Calculated properties

gaseous InO2, name: indium dioxide by G0W0@ωB97X-D3(BJ)//ωB97X-D3(BJ) (remark: not checked against measurements) -> E_B of occupied level 7 (numbered from the HOMO, degenerate levels grouped) 15.1 eV, E_B of occupied level 8 (numbered from the HOMO, degenerate levels grouped) 23.8 eV, E_B of occupied level 9 (numbered from the HOMO, degenerate levels grouped) 26.3 eV, E_B of occupied level 10 (numbered from the HOMO, degenerate levels grouped) 27.7 eV, E_B of occupied level 11 (numbered from the HOMO, degenerate levels grouped) 29.4 eV, E_B of occupied level 12 (numbered from the HOMO, degenerate levels grouped) 31.3 eV
gaseous RhMe, name: methylrhodium by G0W0@ωB97X-D3(BJ)//ωB97X-D3(BJ) (remark: not checked against measurements; a ground state's spin is unsure) -> E_B of occupied level 7 (numbered from the HOMO, degenerate levels grouped) 10.3 eV, E_B of occupied level 8 (numbered from the HOMO, degenerate levels grouped) 10.9 eV, E_B of occupied level 9 (numbered from the HOMO, degenerate levels grouped) 13.4 eV, E_B of occupied level 10 (numbered from the HOMO, degenerate levels grouped) 21.1 eV